DFT results

Compound & Symmetry & System & Theory & Remark & Result \\
\hline
monoclinic HfO₂ & - & chromium substituting for hafnium (Cr_Hf), total spin moment of 2 μB in the 0 charge state and 3 μB in the -1 charge state & HISS & the host also self-traps holes; such barriers missed their lab check, and real ones can be far lower & classical thermal barrier for hole capture from the 1D configuration-coordinate model, starting charge state -1 0.07 eV; Eb (Marcus), hole capture, q = -1 0.03 eV \\
4H-SiC & - & native carbon interstitial (Cᵢ), overall spin moment 2 μB when the defect charge is 0, 1 μB when it is -1, metastable arrangement when it is 0 & DD-r2SCAN & such barriers missed their lab check, and real ones can be far lower & classical electron trapping barrier from configuration-coordinate potential energy curves, defect charge 0 before capture 0.00 eV; Marcus barrier height for electron trapping at the defect with charge 0 0.01 eV; Eb (Marcus), hole capture, q = -1 0.71 eV \\
alpha-GaN & - & manganese substituting for gallium (Mn_Ga), total spin moment of 4 μB in the 0 charge state and 5 μB in the -1 charge state & HISS & such barriers missed their lab check, and real ones can be far lower & classical electron trapping barrier from configuration-coordinate potential energy curves, defect charge 0 before capture 0.72 eV; Marcus barrier height for electron trapping at the defect with charge 0 0.86 eV; classical thermal barrier for hole capture from the 1D configuration-coordinate model, starting charge state -1 0.53 eV; Eb (Marcus), hole capture, q = -1 0.28 eV \\
c-In₂O₃ & - & oxygen divacancy (V_O–V_O), overall spin moment 1 μB when the defect charge is +3, 0 μB when it is +2, metastable arrangement when it is +3 & DD-r2SCAN & one charge is never the lowest (negative U); the pair isn't bound at some charges; from an extrapolated curve; such barriers missed their lab check, and real ones can be far lower & classical electron trapping barrier from configuration-coordinate potential energy curves, defect charge +3 before capture 0.61 eV \\
monoclinic Ga₂O₃ & - & carbon interstitial (Cᵢ), overall spin moment 1 μB when the defect charge is +3, 0 μB when it is +2, metastable arrangement when it is +2 & r2SCAN & one charge is never the lowest (negative U); one vibration describes it poorly; the host also self-traps holes; such barriers missed their lab check, and real ones can be far lower & classical thermal barrier for hole capture from the 1D configuration-coordinate model, starting charge state +2 0.07 eV \\
diamond cubic Si & Fd-3m & interstitial B, net spin 1 μB at charge 0 and 0 μB at charge -1 & DD-r2SCAN & one charge is never the lowest (negative U); such barriers missed their lab check, and real ones can be far lower & classical electron trapping barrier from configuration-coordinate potential energy curves, defect charge 0 before capture 0.02 eV; Marcus barrier height for electron trapping at the defect with charge 0 0.01 eV; Eb (Marcus), hole capture, q = -1 0.35 eV \\
beta-Si₃N₄ & P6₃/m, hexagonal & native silicon interstitial (Siᵢ), overall spin moment 1 μB when the defect charge is -3, 0 μB when it is -4, metastable arrangement when it is -3 & DD-r2SCAN & an unsure charge correction; such barriers missed their lab check, and real ones can be far lower & classical electron trapping barrier from configuration-coordinate potential energy curves, defect charge -3 before capture 0.02 eV; Marcus barrier height for electron trapping at the defect with charge -3 0.01 eV \\
alpha-Al₂O₃ & R3̄c, rhombohedral & chromium substituting for aluminum (Cr_Al), total spin moment of 4 μB in the -1 charge state and 5 μB in the -2 charge state & DD-r2SCAN & such barriers missed their lab check, and real ones can be far lower & classical electron trapping barrier from configuration-coordinate potential energy curves, defect charge -1 before capture 0.07 eV; Marcus barrier height for electron trapping at the defect with charge -1 0.06 eV \\
InGaZnO4 & P2/m & P on O's site, with its cations ordered, on the O site with 2 Ga + 2 Zn neighbours at a mean 2.03 Å, net spin 1 μB at charge +2 and 0 μB at charge +1 & r2SCAN & one charge is never the lowest (negative U); such barriers missed their lab check, and real ones can be far lower & classical electron trapping barrier from configuration-coordinate potential energy curves, defect charge +2 before capture 0.06 eV; Marcus barrier height for electron trapping at the defect with charge +2 0.09 eV; classical thermal barrier for hole capture from the 1D configuration-coordinate model, starting charge state +1 0.04 eV; Eb (Marcus), hole capture, q = +1 0.05 eV \\
ordered Hf₀.₅Zr₀.₅O₂ & Pc, monoclinic & cobalt substituting for hafnium (Co_Hf), total spin moment of 5 μB in the 0 charge state and 4 μB in the -1 charge state & HISS & the same atoms are lower as another defect; a real capture probably passes through an excited state; the carrier changes its orbital on the way; from an extrapolated curve; such barriers missed their lab check, and real ones can be far lower & classical electron trapping barrier from configuration-coordinate potential energy curves, defect charge 0 before capture 2.30 eV \\
monoclinic ZrO2 & P21/c & Os on Zr's site, net spin 2 μB at charge +2 and 3 μB at charge +1 & r2SCAN & a lower electronic state was found; the carrier changes its orbital on the way; the host also self-traps holes; from an extrapolated curve; such barriers missed their lab check, and real ones can be far lower & classical thermal barrier for hole capture from the 1D configuration-coordinate model, starting charge state +1 0.02 eV \\
alpha-quartz SiO2 & P3221 & N on O's site, net spin 2 μB at charge +1 and 1 μB at charge 0 & HISS & such barriers missed their lab check, and real ones can be far lower & classical thermal barrier for hole capture from the 1D configuration-coordinate model, starting charge state 0 0.03 eV; Eb (Marcus), hole capture, q = 0 0.02 eV \\